Computed values

La2OSe2 (space group P21/c) was studied in DFT-r2SCAN, where its C11 equals 111 GPa, its C12 equals 58.0 GPa, its C13 equals 42.3 GPa, its C22 equals 105 GPa, its C23 equals 58.8 GPa and its C33 equals 124 GPa.

La2Pt4Ga3Si (space group P-4m2, No. 115) was studied in DFT-r2SCAN, where its unscreened Drude plasma frequency ħω_p equals 4.06 eV, its unscreened plasma energy (minimum over polarisation directions) equals 2.30 eV, its lowest plasmon energy equals 13.18 eV, its plasmonic FOM (−Re ε/Im ε) at 633 nm equals 0.36, its solar absorptance of an opaque sample equals 39 % and its T_lum (film thickness 10 nm) equals 36 %.

Within DFT-r2SCAN, TiFeAl2 (space group F-43m) is found to have a C11 of 145 GPa, a C12 of 92.0 GPa and a C44 of 109 GPa.

TiMoN (space group P4/nmm, No. 129) was studied in DFT-r2SCAN, where its plasma energy equals 4.84 eV, its Fermi velocity v_F (rms) equals 4.52 ×10⁵ m/s, its product of resistivity and mean free path equals 10.4 ×10⁻¹⁶ Ω m², its ω_p,min equals 4.73 eV, its highest plasma frequency ω_p in any direction equals 5.06 eV and its product of resistivity and electron mean free path along the most favourable axis equals 9.06 ×10⁻¹⁶ Ω m².

Within DFT-r2SCAN, Rh5Pt (space group Amm2, No. 38) is found to have a Rh 4d PDOS per atom integrated over occupied states of 8.1, an occupied Rh 4d band centre relative to E_F of -3.10 eV, a Pt 5d PDOS per atom integrated over occupied states of 8.8 and an occupied Pt 5d band centre relative to E_F of -3.99 eV.

C19H15ClN2O (space group P-1, No. 2) was studied in r2SCAN+rVV10, where its C 2p PDOS per atom integrated over occupied states equals 2.8, its normalized first moment of the occupied C 2p projected density of states about the VBM equals -5.64 eV, its H 1s PDOS per atom integrated over occupied states equals 0.7, its normalized first moment of the occupied H 1s projected density of states about the VBM equals -6.73 eV, its O 2p PDOS per atom integrated over occupied states equals 4.1 and its normalized first moment of the occupied O 2p projected density of states about the VBM equals -6.41 eV.

Within DFT-r2SCAN, Pr6Fe13Au (space group I4/mcm, No. 140) is found to have a volume of 19.1 Å³/atom.

KZnScS3 (space group Cmcm) was studied in DFT-r2SCAN, where its E above hull equals 20 meV per atom, its cohesive energy (E_coh) equals 4.20 eV/atom and its ρ_calc equals 3.00 g/cc.

Within r2SCAN+rVV10, (H3O)VF6 (space group P-1, No. 2) is found to have a conduction-band effective mass of 33.00 m₀.

CuPdIrS4 (space group Imma, No. 74) was studied in DFT-r2SCAN, where its theoretical band gap with SOC equals 0.00 eV.

Within DFT-r2SCAN, Ti8NbMo2 (space group C2/m, No. 12) is found to have a magnitude of e²qQ/h at the Mo site of 2.57 MHz and a frequency of the uppermost Mo NQR line of 0.680 MHz.

Within DFT-r2SCAN, Y3Cu2 (space group P4/mbm, No. 127) is found to have a 400–700 nm absorption cross section per volume of a sphere in water in the small-particle limit of 22 μm²/μm³ and a 700–1350 nm absorption cross section per volume of a sphere in water in the small-particle limit of 5.6 μm²/μm³.

Within DFT-r2SCAN, NbRu2Cu (space group P4/mmm, No. 123) is found to have an ε″ (interband, 0.5 eV) of 58, an ε″ (interband, 0.75 eV) of 51, an ε″ (interband, 1 eV) of 39, an ε″ (interband, 1.25 eV) of 35, an ε″ (interband, 1.5 eV) of 37 and an ε″ (interband, 2 eV) of 41.

Within DFT-r2SCAN, V12PdPt3 (space group Pmmm, No. 47) is found to have a V 3d PDOS per atom integrated over occupied states of 3.9, an occupied V 3d band centre relative to E_F of -1.81 eV, a Pd 4d PDOS per atom integrated over occupied states of 9.1, an occupied Pd 4d band centre relative to E_F of -4.50 eV, a Pt 5d PDOS per atom integrated over occupied states of 8.7 and an occupied Pt 5d band centre relative to E_F of -4.88 eV.

Ti4CuZn3 (space group P4/mmm, No. 123) was studied in DFT-r2SCAN (remark: metallic, and in good metals electrons carry most of the heat), where its Pugh's ductility index (B/G) equals 1.87, its compressional wave velocity equals 5.75 km/s, its v_t equals 3.22 km/s, its Debye sound velocity v_D equals 3.58 km/s, its Debye characteristic temperature equals 431 K and its amorphous limit of the lattice thermal conductivity equals 1.1 W m⁻¹ K⁻¹.

Within DFT-HSE06, LiCe5S8 (space group I-4, No. 82) is found to have a theoretical minimum direct band gap of 2.77 eV.

LiPuZrS4 (space group Imma) was studied in DFT-r2SCAN, where its electric field gradient V_zz at Li equals 0.02 ×10²¹ V/m², its electric field gradient V_zz at Zr equals -3.20 ×10²¹ V/m², its quadrupole asymmetry parameter for zirconium equals 0.40, its magnitude of e²qQ/h at the Zr site equals 13.6 MHz and its frequency of the uppermost Zr NQR line equals 3.96 MHz.

Within r2SCAN+rVV10, BaCu2InSe4 (space group I-42m, No. 121) is found to have a shear modulus of elasticity of 19.0 GPa, an elastic modulus of 50.8 GPa, a Poisson's coefficient ν of 0.34, a ρ_calc of 5.79 g/cc, a modulus of hydrostatic compression of 49.5 GPa and a universal elastic anisotropy index of 0.39.

SrIrGa2 (space group Cmcm, No. 63) was studied in DFT-r2SCAN, where its bulk elastic modulus equals 67 GPa.

Ba2PtO4 (space group I4_1/acd, No. 142) was studied in DFT-HSE06, where its theoretical band gap equals 1.13 eV.

Within DFT-r2SCAN, CsC2N7O6 (space group P-1) is found to have an average QTAIM charge of Cs of 0.93 e, an average QTAIM charge of C of 0.84 e, an average QTAIM charge of N of -0.01 e and an average QTAIM charge of O of -0.43 e.

Within DFT-r2SCAN, PtCu4Zn4 (space group I4/mmm, No. 139) is found to have a magnitude of e²qQ/h at the Zn site of 4.18 MHz and a frequency of the uppermost Zn NQR line of 1.15 MHz.

Within DFT-r2SCAN, Sc2CuGa8 (space group P4/mmm, No. 123) is found to have a C11 of 145 GPa, a C12 of 41.1 GPa, a C13 of 63.4 GPa, a C33 of 143 GPa, a C44 of 33.3 GPa and a C66 of 32.3 GPa.

Within DFT-r2SCAN, Hf2SnSb3 (space group P-4m2, No. 115) is found to have an average QTAIM charge of Hf of 1.48 e, an average QTAIM charge of Sn of -0.33 e and an average QTAIM charge of Sb of -0.87 e.